DFT results

| compound | symmetry | case | functional | remark | result | experimental value |
|---|---|---|---|---|---|---|
| single Mo adatom on the Ru_0.75W_0.25 top layer of Ru(0001) | - | - | r²SCAN+rVV10 | not checked against measurements; the added element's arrangement is assumed | lowest hopping diffusion barrier 0.922 eV | - |
| Re(0001) + 3.8 Cl nm⁻² (terrace) | - | etch step *ReCl3 + *Cl → ReCl4(g) (the Re is an adatom, and takes Cl from the terrace), 1.05 nm² supercell | r²SCAN+rVV10 | not checked against measurements | reaction energy with the product kept adsorbed in its lowest-energy geometry found 0.30 eV | - |
| bare Cu(111) surface | - | surface Cu atom (bonded to 9 Cu, and to P of the adsorbate; 0.1 Å below the adsorbate-free surface's top heavy atom; one of 2 alike) beside reacted PCl3 (split into P (on Cu) and 3 × Cl (on Cu)), surface concentration Γ = 1.14 nm⁻² | r²SCAN on r²SCAN+rVV10 geometries | other products may be lower | net Bader charge of the copper atom in the ground state 0.00 e; QTAIM charge of Cu in the presence of the core hole, including the hole's charge 0.50 e; initial-state ΔBE(Cu 2p3/2) range across like atoms (max − min) 0.09 eV | - |
| Cl-covered Si(001)-2×1 with rebonded SB steps | - | reaction H2(g) + Cl* → H* + HCl(g) (exchange with a surface group; the two bonds swap partners) at a surface Si atom that is rebonded to a step, 4.73 nm² cell | transition-state theory on ωB97M-V//r²SCAN+rVV10 with a CCSD(T) cluster correction | not checked against measurements | log10 of the reaction rate per free site in s⁻¹ from the gas at 1 Torr and 400 °C -11.4; log10 of the reaction rate per free site in s⁻¹ from the gas at 1 Torr and 600 °C -7.7; log10 of the reaction rate per free site in s⁻¹ from the gas at 1 Torr and 800 °C -5.5; log10 of the reaction rate per free site in s⁻¹ from the gas at 1 Torr and 1000 °C -3.9 | - |
| two-atom system of uncharged Kr and Te in free space | - | lowest state found, referenced to the free atoms | scalar-relativistic CCSD(T) | not checked against measurements | E_int at R = 0.9 Å 363.3 eV; E_int at R = 1 Å 236.8 eV; E_int at R = 1.1 Å 159.6 eV; E_int at R = 1.2 Å 109.8 eV; E_int at R = 1.3 Å 76.13 eV; E_int at R = 1.4 Å 52.74 eV | - |
| the gas-phase dissociation C3F6 → C2F3 + CF3 | - | parent molecule: hexafluoropropene | r²SCAN-D4//ωB97X-D3(BJ) | not checked against measurements | bond dissociation energy D_0 4.37 eV | - |
| Mo(110) with one threefold-site O atom per two top-layer Mo atoms (2×1 periodicity) | - | Cl atom (in Cl2Ti; bonded to Ti) of reacted TiCl4 (split into Cl2Ti (on Mo and O) and 2 × Cl (on Mo)), surface concentration Γ = 0.89 nm⁻² | PBEsol ΔSCF on r²SCAN+rVV10 geometries | its lab check passed, but had no case like this; other products may be lower | Cl 2p3/2 core-level binding energy (CLBE, Fermi-level reference, aligned to one measured peak) 198.40 eV | - |
| first transition state in the aqueous cleavage of the Si-O bond of Si(OSiH3)2(OH)-OSiH3 (a cluster model of SiO2) by acid hydrolysis with H3O⁺ | - | 3 further explicit waters, etchant at 1 mol/L, associative path; at this point: Si-O forms | ωB97M-V/SMD//B3LYP-D4 | - | Si–O(leaving group) Wiberg bond index 0.65; central Si atomic charge (IAO) 1.90 e; leaving O atom charge (IAO) -1.03 e; Si-O WBO (bond being formed) 0.22 | - |
| HCOOH/hydroxylated m-HfO2(-111), OH density 2.3 nm⁻² terminal and 2.3 nm⁻² bridging | - | coverage 0.76 per nm², reacted: split into CHO2 (on Hf) and H (on O), 1 O-H bond opened | HSE06-D3//r²SCAN+rVV10 | not checked against measurements; other products may be lower | reactive adsorption energy from the gas (negative if exothermic) -2.37 eV | - |
| β-Si3N4 | - | Si_N-V_N, charge +1, spin 1/2, on the N site with 3 Si at a mean 1.73 Å and the N site with 3 Si at a mean 1.74 Å, about C1 symmetry, nucleus: Si with 3 N at 1.73 Å, with the most spin | PBEsol on HSE06 geometries | the isotropic part lacks core polarization | isotropic hyperfine constant a(²⁹Si) -401 MHz; ²⁹Si anisotropic hyperfine parameter b (with A∥ = a + 2b) -30.7 MHz | - |
| gas-phase dissociative ionization e⁻ + ZnMe(OPh) → ZnMe⁺ + OPh + 2 e⁻ | - | - | ωB97M-V//ωB97X-D3(BJ) | not checked against measurements | thermodynamic energy threshold E_thr at 0 K 10.42 eV | - |
| low-density a-InGaZnO4 (ρ = 5.24 g/cm³) | - | Ga atom (neighbours O at 1.80, 1.82, 1.91 and 1.92 Å; nearest metal In at 3.10 Å; 4.67 Å from the defect) at an O vacancy (charge +1; the missing O was bonded to 1 In, 1 Ga and 2 Zn; nearest metals In at 1.9 Å, Zn at 2.3 Å, Zn at 2.4 Å, Ga at 2.7 Å and Zn at 3.6 Å) | LAK on r²SCAN geometries | a learned potential made the glass; this form is never the stable one in HSE06 | N_s↑ − N_s↓ in the atom's PAW sphere 0.004 electrons; atomic p spin population (PAW sphere) 0.003 electrons; d-projected spin population within the atomic PAW sphere 0.001 electrons | - |
| Pd2BaSb2 | P4/nmm | r2SCAN-optimized geometry | r²SCAN + Boltzmann transport with a constant relaxation time | this method missed its lab check on Hall coefficients for a constant mean free path; so anisotropic that a polycrystal's value can lie far from the mean | ordinary R_H (B ∥ a, B → 0, 295 K) 0.976 ×10⁻¹⁰ m³/C; low-field ordinary R_H (295 K, H ∥ c) -1.72 ×10⁻¹⁰ m³/C; direction-averaged ordinary low-field Hall coefficient R_H at 295 K (negative for electrons) 0.077 ×10⁻¹⁰ m³/C | - |
| GaEt3 adsorbed on bare RuAl(110) | - | coverage 1.00 per nm², reacted: split into GaC2H5 (on Al and Ru) and 2 × C2H5 (on Ru), 2 Ga-C bonds opened | vdW-DF2 | the same calculation in r2SCAN+rVV10 missed its lab check; other products may be lower | reactive adsorption energy from the gas (negative if exothermic) -1.71 eV | - |
| pristine Pt(111) | - | full inhibitor layer of acetic acid (bound by AcOH → C2H3O2* + ½ H2), 7.2 molecules per nm² in a 1.67 nm² surface cell | optB88-vdW//r²SCAN+rVV10 | r2SCAN+rVV10 missed its lab check on layers' densities and losses | mean reaction energy per molecule -0.38 eV; reaction energy of putting back the most weakly held molecule -0.24 eV | - |
| GaAs | - | - | PBEsol (partly with r²SCAN force constants) + Boltzmann transport (3- and 4-phonon and isotope scattering) | only informally compared with measurements | lattice thermal conductivity (LTC) at T = 200 K 59.3 W/m·K; lattice thermal conductivity (LTC) at room temperature 35.9 W/m·K; lattice thermal conductivity (LTC) at T = 400 K 25.5 W/m·K; lattice thermal conductivity (LTC) at T = 600 K 15.6 W/m·K | thermal conductivity 0.45 W/(cm K) (zincblende) |
| adsorbate-free Si(001)-(2×1) with one C atom immediately below the reaction site | - | reaction AsH3(g) → AsH2* + H* (dissociative adsorption) at the two atoms of one dimer (bare Si and bare Si), 2.36 nm² supercell | RPBE//r²SCAN+rVV10 | not checked against measurements | energy of adsorption before reaction, with negative values for bound states -0.25 eV; E_rxn (product vs. separated reactants) -2.00 eV | - |
| Si0.5Ge0.5(100)-2×1 capped with one F per dimer atom | - | etch step (*Ge)GeF3 + H(g) → *Ge• + GeHF3(g) (H• breaking the last Ge-Ge back bond; once the site has reacted with 2 F2), 1.22 nm² supercell | rev-vdW-DF2//r²SCAN+rVV10 | not checked against measurements; one random arrangement of the alloy | reaction energy from the separated reactants to the separated products -1.49 eV | - |
| near-interface Ga dangling bond with three N back-bonds at Al2O3/Al0.25Ga0.75N(0001) | - | 0.8 Å deep in Al0.25Ga0.75N, interface 1, Ga-face (0001) Al0.25Ga0.75N/Al2O3 | HSE06 hybrid DFT | one site in one model | spin-only total magnetic moment of the supercell, charge state -1 0.00 μB; Ga–N bond length, the shortest bond of the Ga atom, in charge state -1 2.126 Å; IAO partial charge on Ga (charge state -1) 0.32 e | - |
| OH-terminated amorphous SiO2 (4.1 OH nm⁻²) | - | reaction O-[C4H12NSi]* + Hf(OiPr)4 → O-Hf(OiPr)3* + [C4H12NSi]OiPr (Hf(OiPr)4 = tetraisopropoxohafnium) at a full inhibitor layer of bis(dimethylamino)dimethylsilane (bound by SiMe2(NMe2)2 + H* → SiC4H12N* + C2H7N; 2.1 per nm²), less one molecule per cell,, surface cell area 1.45 nm² | HSE06-D3(BJ)//r²SCAN+rVV10 | not checked against measurements; an unconfirmed saddle; crowded by its periodic images; one patch of a glass that a learned potential made; the reference layer relaxed to a lower form; the slab has a lower form | activation energy E_a referenced to the adsorbed state 1.89 eV | - |
| two-atom system of uncharged V and Y in free space | - | spin-polarized (unrestricted), lowest state found | scalar-relativistic r²SCAN | spin-contaminated, so the true ground state's may differ | net number of unpaired spins at a separation of 1.2 Å 0.00; net number of unpaired spins at a separation of 1.3 Å 0.00; net number of unpaired spins at a separation of 1.4 Å 0.00; net number of unpaired spins at a separation of 1.5 Å 0.00; net number of unpaired spins at a separation of 1.6 Å 0.00; net number of unpaired spins at a separation of 2 Å 2 | - |
| amorphous oxide with a metal composition of In:Ga:Zn = 2:1:1 | - | O atom (bonded to 1 In and 2 Ga; 2.82 Å from the defect) at an O vacancy holding two H (charge 0; as two H on metals; the missing O was bonded to 3 In and 1 Zn; nearest metals In at 2.0 Å, In at 2.2 Å, In at 2.3 Å, Zn at 3.1 Å and Ga at 3.6 Å) | LAK on r²SCAN geometries | such values missed their lab check; a learned potential made the glass | C_Q(¹⁷O) 4.33 MHz | - |
| aqueous conversion of [TiO(C6H4O2)(OH)2]²⁻ (square pyramidal, singlet, ligand bound by 2 phenolic O) to [Ti(C6H4O2)(OH)4]²⁻ (octahedral, singlet, ligand bound by 2 phenolic O) | - | balanced by liquid water; ligand, in any protonation state: catecholate | ωB97M-V/SMD//B3LYP-D4 with 12 explicit outer waters and a learned potential's vibrations | not checked against measurements; unsure by about 10 kJ/mol | Gibbs energy change under standard-state conditions at 25 °C 18.0 kJ mol⁻¹ | - |
| gaseous tert-butylhydrazine (tBuNHNH2) | - | N atom (bonded to H, N and C), isolated molecular species | r²SCAN+rVV10 | - | d(N–H) 1.02 Å; bonded N–N distance 1.43 Å; d(N–C) 1.48 Å | - |